- IrLa$_2$O$_2$P$_2$Ru (P-4m2, no. 115): r²SCAN EFG tensor eigenvalue V$_{zz}$ for Ru 0.54 ×10²¹ V/m²
- IrSc$_3$ (Immm, no. 71): r²SCAN EFG tensor eigenvalue V$_{zz}$ for Ir -28.7 ×10²¹ V/m², quadrupole asymmetry parameter for iridium 0.02, Ir NQCC (absolute value) 567 MHz, highest zero-field quadrupole resonance frequency of the Ir nuclei 283 MHz
- Hg$_2$Sb$_4$Sr$_3$ (C2/m, no. 12): r²SCAN+rVV10 EFG tensor eigenvalue V$_{zz}$ for Hg 19.8 ×10²¹ V/m², quadrupole asymmetry parameter for mercury 0.30, Hg NQCC (absolute value) 185 MHz, highest zero-field quadrupole resonance frequency of the Hg nuclei 93.9 MHz
- HgKNaTe$_2$ (I-4m2, no. 119): r²SCAN+rVV10 EFG tensor eigenvalue V$_{zz}$ for Hg -0.36 ×10²¹ V/m², quadrupole asymmetry parameter for mercury 0.00, Hg NQCC (absolute value) 3.34 MHz, highest zero-field quadrupole resonance frequency of the Hg nuclei 1.67 MHz
- BaCaAu (Pbca): r²SCAN EFG tensor eigenvalue V$_{zz}$ for Au 7.78 ×10²¹ V/m², quadrupole asymmetry parameter for gold 0.84, Au NQCC (absolute value) 103 MHz, highest zero-field quadrupole resonance frequency of the Au nuclei 57.1 MHz
- GaPtV (P2$_1$/m, no. 11): r²SCAN EFG tensor eigenvalue V$_{zz}$ for Pt -21.5 ×10²¹ V/m², quadrupole asymmetry parameter for platinum 0.06
- TiIrPdZn (I-4m2): r²SCAN EFG tensor eigenvalue V$_{zz}$ for Ir 6.26 ×10²¹ V/m², quadrupole asymmetry parameter for iridium 0.00
- Y4Mg3Au (P4/mmm): r²SCAN EFG tensor eigenvalue V$_{zz}$ for Au -13.2 ×10²¹ V/m², quadrupole asymmetry parameter for gold 0.00, Au NQCC (absolute value) 175 MHz, highest zero-field quadrupole resonance frequency of the Au nuclei 87.6 MHz